Calculated properties

Formula & Case & Functional & Remark & Result \\
\hline
GaN(0001) surface with 3/4 of the topmost Ga atoms terminated by OH and the remaining 1/4 by H$_{2}$O & Cl atom (in ClMoO2; bonded to Mo; accepting an H bond from O) of the adsorbed product of the step O-H* + MoO2Cl2 → O-MoO2Cl* + HCl, θ = 0.95 nm⁻² & r2SCAN+rVV10 & the slab has an unscreened polarization field; the surface is metastable, as it has a lower form; the product may have lower forms & bond length Cl-Mo 2.41 Å; hydrogen-bond length from H to its acceptor (accepted from O) 2.38 Å; height above the adsorbate-free surface's top heavy atom 2.3 Å \\
bare RuAl(110) surface & Cl atom (bonded to Mo) of intact adsorbed MoCl5, θ = 1.00 nm⁻² & r2SCAN+rVV10 & at best metastable, as a reacted form is lower & bond length Cl-Mo 2.35 Å; height above the adsorbate-free surface's top heavy atom 4.7 Å \\
clean α-Al$_{2}$O$_{3}$(0001) & Cl atom (bonded to Mo; one of 2 alike) of intact adsorbed MoOCl4, θ = 0.73 nm⁻² & r2SCAN+rVV10 & partly dissociated, with a bond stretched by over 18%; a bond of the surface opens & bond length Cl-Mo 2.28 Å; height above the adsorbate-free surface's top heavy atom 4.7 Å \\
bare W(110) surface & Cl atom (in Cl3Mo; bonded to Mo, and to 2 W of the surface) of the adsorbed product of the step MoCl4* → MoCl3* + Cl* (earlier: MoCl5 dissociates at its bond to Cl), θ = 0.88 nm⁻² & r2SCAN+rVV10 & the product may have lower forms & bond length Cl-Mo 2.71 Å; shortest bond length Cl-W (to the surface) 2.61 Å; longest bond length Cl-W (to the surface) 2.68 Å; height above the adsorbate-free surface's top heavy atom 2.3 Å \\
α-cristobalite SiO2(101) with 4.9 single silanols per nm² & Cl atom (in Cl3H3MoN2; bonded to Mo; one of 2 alike) of the adsorbed product of the step O-MoCl4* + N2H4 → O-MoCl3(NHNH2)* + HCl (earlier: MoCl5 binds at O-H and loses Cl as HCl), coverage 0.61 per nm² & r2SCAN+rVV10 & the product may have lower forms & bond length Cl-Mo 2.28 Å; height above the adsorbate-free surface's top heavy atom 2.1 Å \\
bare Cu(111) surface & Cl atom (bonded to Mo, and to Cu of the surface; one of 2 alike) of intact adsorbed MoOCl4, θ = 1.14 nm⁻² & r2SCAN+rVV10 & at best metastable, as a reacted form is lower & bond length Cl-Mo 2.41 Å; bond length Cl-Cu (to the surface) 2.35 Å; height above the adsorbate-free surface's top heavy atom 2.4 Å \\
(0001) face of SiC (4H polytype) bearing one OH per uppermost Si atom & Cl atom (in ClMoO2; bonded to Mo) of the adsorbed product of the step O-H* + MoO2Cl2 → O-MoO2Cl* + HCl, θ = 1.02 nm⁻² & r2SCAN+rVV10 & an idealized termination; the product may have lower forms & bond length Cl-Mo 2.34 Å; height above the adsorbate-free surface's top heavy atom 2.5 Å \\
bare TiN(100) surface & Cl atom (bonded to Mo, and to Ti of the surface; one of 4 alike) of intact adsorbed MoCl5, θ = 0.86 nm⁻² & r2SCAN+rVV10 & may be in another magnetic state & bond length Cl-Mo 2.45 Å; bond length Cl-Ti (to the surface) 2.43 Å; height above the adsorbate-free surface's top heavy atom 2.4 Å \\
clean NiSi(010) slab (Miller indices referred to the Pnma cell with b shortest) & Cl atom (bonded to Mo) of intact adsorbed MoOCl4, θ = 0.89 nm⁻² & r2SCAN+rVV10 & the thin slab distorts; the surface is metastable, as it has a lower form; at best metastable, as a reacted form is lower & bond length Cl-Mo 2.31 Å; height above the adsorbate-free surface's top heavy atom 4.3 Å \\
bare NiAl(110) surface & Cl atom (bonded to Mo) of intact adsorbed MoOCl4, θ = 1.08 nm⁻² & r2SCAN+rVV10 & may be in another magnetic state; at best metastable, as a reacted form is lower & bond length Cl-Mo 2.30 Å; height above the adsorbate-free surface's top heavy atom 4.6 Å \\
bare Mo(110) & Cl atom (in Cl4Mo; bonded to Mo, and to 3 Mo of the surface; one of 2 alike) of the adsorbed product of the step MoCl5 → MoCl4* + Cl*, coverage 0.89 per nm² & r2SCAN+rVV10 & the product may have lower forms & bond length Cl-Mo 2.60 Å; shortest bond length Cl-Mo (to the surface) 2.52 Å; longest bond length Cl-Mo (to the surface) 2.85 Å; height above the adsorbate-free surface's top heavy atom 2.2 Å \\
clean anatase TiO$_{2}$(101) & Cl atom (bonded to Mo) of intact adsorbed MoO2Cl2, θ = 0.86 nm⁻² & r2SCAN+rVV10 & partly dissociated, with a bond stretched by over 18% & bond length Cl-Mo 2.26 Å; height above the adsorbate-free surface's top heavy atom 3.1 Å \\